* amorphous In-Zn oxide (In:Zn = 1:3), In atom (bonded to 6 O; 3.99 Å from the defect) at interstitial H (charge -1; as H on metal; nearest metals Zn at 1.6 Å, Zn at 1.7 Å, Zn at 2.7 Å, In at 2.9 Å and Zn at 3.2 Å): LAK on r2SCAN geometries (remark: such values missed their lab check, which had only other elements; a learned potential made the glass; usually not the lowest form at this charge; includes a lasting rearrangement of the glass) quadrupole coupling constant C_Q of ¹¹⁵In -201 MHz
* amorphous indium gallium zinc oxide with an atomic ratio of In:Ga:Zn = 5:1:3, In atom (bonded to 6 O at 2.14 to 2.25 Å), no defects, quench #6: LAK on r2SCAN geometries (remark: such values missed their lab check, which had only other elements; a learned potential made the glass) quadrupole coupling constant C_Q of ¹¹⁵In 166 MHz